Computed values

compound & space group & method & result \\
\hline
intermetallic ScRhPdAl & F$\bar{4}$3m, #216 & r2SCAN meta-GGA & plasma frequency 5.58 eV; rms Fermi velocity 5.67 ×10⁵ m/s; resistivity times mean free path 9.41 ×10⁻¹⁶ Ω m² \\
Ba$_6$Se$_3$SCl$_2$ & C2/m, #12 & r2SCAN+rVV10 & plasma frequency 3.21 eV; rms Fermi velocity 6.46 ×10⁵ m/s; resistivity times mean free path 31.7 ×10⁻¹⁶ Ω m²; lowest plasma frequency 3.05 eV; highest plasma frequency 3.32 eV; resistivity times mean free path along best axis 29.8 ×10⁻¹⁶ Ω m² \\
intermetallic Pt$_8$Ga$_2$Sn & C2/m, #12 & r2SCAN meta-GGA & plasma frequency 4.13 eV; rms Fermi velocity 4.68 ×10⁵ m/s; resistivity times mean free path 14.8 ×10⁻¹⁶ Ω m²; lowest plasma frequency 3.77 eV; highest plasma frequency 4.71 eV; resistivity times mean free path along best axis 12.1 ×10⁻¹⁶ Ω m² \\
indium protactinium sulfide (In$_2$Pa$_2$S$_5$) & Cmce, #64 & r2SCAN+rVV10 & plasma frequency 0.41 eV; rms Fermi velocity 1.05 ×10⁵ m/s; resistivity times mean free path 330 ×10⁻¹⁶ Ω m²; lowest plasma frequency 0.39 eV; highest plasma frequency 0.42 eV; resistivity times mean free path along best axis 299 ×10⁻¹⁶ Ω m² \\
zirconium manganese cobalt silicide (ZrMnCoSi$_2$) & I$\bar{4}$m2, #119 & r2SCAN meta-GGA & plasma frequency 3.53 eV; rms Fermi velocity 4.45 ×10⁵ m/s; resistivity times mean free path 18.7 ×10⁻¹⁶ Ω m²; lowest plasma frequency 3.44 eV; highest plasma frequency 3.72 eV; resistivity times mean free path along best axis 17.7 ×10⁻¹⁶ Ω m² \\
intermetallic MgIn$_3$Sn$_3$ & R$\bar{3}$, #148 & r2SCAN meta-GGA & plasma frequency 6.04 eV; rms Fermi velocity 8.92 ×10⁵ m/s; resistivity times mean free path 12.9 ×10⁻¹⁶ Ω m²; lowest plasma frequency 5.97 eV; highest plasma frequency 6.18 eV; resistivity times mean free path along best axis 12.3 ×10⁻¹⁶ Ω m² \\
intermetallic Ni$_3$Al$_7$ & Im$\bar{3}$m, #229 & r2SCAN meta-GGA & plasma frequency 4.08 eV; rms Fermi velocity 5.74 ×10⁵ m/s; resistivity times mean free path 18.3 ×10⁻¹⁶ Ω m² \\
lanthanum tungsten nitride (La$_2$WN$_3$) & Immm, #71 & r2SCAN meta-GGA & plasma frequency 3.57 eV; rms Fermi velocity 4.53 ×10⁵ m/s; resistivity times mean free path 19.6 ×10⁻¹⁶ Ω m²; lowest plasma frequency 2.17 eV; highest plasma frequency 4.41 eV; resistivity times mean free path along best axis 13.3 ×10⁻¹⁶ Ω m² \\
intermetallic La$_6$AgAu$_5$ & Immm, #71 & r2SCAN meta-GGA & plasma frequency 4.50 eV; rms Fermi velocity 5.42 ×10⁵ m/s; resistivity times mean free path 14.3 ×10⁻¹⁶ Ω m²; lowest plasma frequency 4.37 eV; highest plasma frequency 4.74 eV; resistivity times mean free path along best axis 12.9 ×10⁻¹⁶ Ω m² \\
V$_3$GaCN & P$\bar{3}$m1, #164 & r2SCAN meta-GGA & plasma frequency 2.14 eV; rms Fermi velocity 1.94 ×10⁵ m/s; resistivity times mean free path 23.1 ×10⁻¹⁶ Ω m²; lowest plasma frequency 1.00 eV; highest plasma frequency 2.53 eV; resistivity times mean free path along best axis 17.0 ×10⁻¹⁶ Ω m² \\
ScTeSe$_4$ & C2/m, #12 & r2SCAN+rVV10 & plasma frequency 2.52 eV; rms Fermi velocity 3.83 ×10⁵ m/s; resistivity times mean free path 31.7 ×10⁻¹⁶ Ω m²; lowest plasma frequency 2.01 eV; highest plasma frequency 3.08 eV; resistivity times mean free path along best axis 22.0 ×10⁻¹⁶ Ω m² \\
intermetallic YAgAu$_2$Ga$_2$ & P$\bar{3}$m1, #164 & r2SCAN meta-GGA & plasma frequency 5.88 eV; rms Fermi velocity 7.59 ×10⁵ m/s; resistivity times mean free path 11.4 ×10⁻¹⁶ Ω m²; lowest plasma frequency 5.32 eV; highest plasma frequency 6.15 eV; resistivity times mean free path along best axis 10.9 ×10⁻¹⁶ Ω m² \\
intermetallic Zr$_4$Co$_3$Ni & Pmm2, #25 & r2SCAN meta-GGA & plasma frequency 3.17 eV; rms Fermi velocity 2.88 ×10⁵ m/s; resistivity times mean free path 15.5 ×10⁻¹⁶ Ω m²; lowest plasma frequency 2.66 eV; highest plasma frequency 3.75 eV; resistivity times mean free path along best axis 11.6 ×10⁻¹⁶ Ω m² \\
intermetallic La$_2$AuGa & P4/mmm, #123 & r2SCAN meta-GGA & plasma frequency 4.23 eV; rms Fermi velocity 4.99 ×10⁵ m/s; resistivity times mean free path 15.0 ×10⁻¹⁶ Ω m²; lowest plasma frequency 4.14 eV; highest plasma frequency 4.27 eV; resistivity times mean free path along best axis 14.7 ×10⁻¹⁶ Ω m² \\
Sr5ZnGa2 & I4/mcm & r2SCAN meta-GGA & plasma frequency 1.62 eV; rms Fermi velocity 2.73 ×10⁵ m/s; resistivity times mean free path 54.4 ×10⁻¹⁶ Ω m²; lowest plasma frequency 1.48 eV; highest plasma frequency 1.69 eV; resistivity times mean free path along best axis 51.3 ×10⁻¹⁶ Ω m² \\
AuMn2MgN & P4/mmm, #123 & r2SCAN meta-GGA & plasma frequency 5.26 eV; rms Fermi velocity 6.53 ×10⁵ m/s; resistivity times mean free path 12.2 ×10⁻¹⁶ Ω m²; lowest plasma frequency 5.03 eV; highest plasma frequency 5.69 eV; resistivity times mean free path along best axis 10.9 ×10⁻¹⁶ Ω m² \\